DFT results

an unsupported (001) nanosheet comprising 12 cationic layers of orthorhombic Pca21-Hf₀.₅Zr₀.₅O₂ (P ∥ c, alternating Hf/Zr planes, 2 H₂O(ads) per face and 1 H⁺ moved (P+ face → P− face) per 26 Å²) was studied in LDA on r2SCAN+rVV10 geometries (remark: not checked against measurements), where its surface energy σ (mean of both faces, relative to the crystal and free H2O at 0 K) equals -0.6 J/m^2, its formation energy relative to monoclinic P21/c bulk and gas-phase H₂O at 0 K equals -40.0 meV per cation and its parent-crystal ΔE vs. bulk monoclinic (P21/c) equals 43.9 meV per cation.